{"formula": "AgRuO₄(010) surface", "sg": "P1̄", "case": "thickness t = 14.4 Å", "xc": "r²SCAN", "electronic density of states near the Fermi level (within about 0.2 eV) [states/eV per atom]": 0.366}
{"formula": "ZrSc₂N₂", "sg": "R3̄m", "xc": "BEEF-vdW", "electronic density of states near the Fermi level (within about 0.2 eV) [states/eV per atom]": 0.499}
{"formula": "Mg2LaPd2", "sg": "I4/mmm", "case": "(100) surface, 6.2 Å film", "xc": "r²SCAN", "remark": "doubtful", "electronic density of states near the Fermi level (within about 0.2 eV) [states/eV per atom]": 0.336}
{"formula": "IrLaGe(112̄0) surface", "sg": "P6₃/mmc", "case": "thickness t = 4.3 Å", "xc": "HSE06", "remark": "doubtful", "electronic density of states near the Fermi level (within about 0.2 eV) [states/eV per atom]": 0.431}
{"formula": "HgSnS₂(100) surface", "sg": "P1̄", "case": "thickness t = 3.7 Å", "xc": "HSE06", "electronic density of states near the Fermi level (within about 0.2 eV) [states/eV per atom]": 0.167}
{"formula": "PdZn5", "case": "(010) film, about 12 Å thick", "xc": "GGA-PBEsol", "electronic density of states near the Fermi level (within about 0.2 eV) [states/eV per atom]": 0.266}
{"formula": "PtSc₆Te₂(101̄0) surface", "sg": "P6̄2m", "case": "thickness t = 20.1 Å", "xc": "LDA", "electronic density of states near the Fermi level (within about 0.2 eV) [states/eV per atom]": 1.212}
{"formula": "AlPdSrBa(112̄0) surface", "sg": "R3m", "case": "thickness t = 8.8 Å", "xc": "HSE03", "electronic density of states near the Fermi level (within about 0.2 eV) [states/eV per atom]": 0.875}
{"formula": "In₂PdRhLa", "sg": "P4/nmm", "xc": "r²SCAN", "electronic density of states near the Fermi level (within about 0.2 eV) [states/eV per atom]": 0.617}
{"formula": "B2 TcV(110) surface", "case": "thickness t = 10.6 Å", "xc": "HSE12s", "electronic density of states near the Fermi level (within about 0.2 eV) [states/eV per atom]": 0.498}
{"formula": "SnHf₂(001) surface", "sg": "I4/mmm", "case": "thickness t = 4.8 Å", "xc": "mBEEF", "electronic density of states near the Fermi level (within about 0.2 eV) [states/eV per atom]": 1.373}
{"formula": "SnWS₄", "sg": "Pmmn", "case": "sheet, 3 ML", "xc": "HISS", "electronic density of states near the Fermi level (within about 0.2 eV) [states/eV per atom]": 0.176}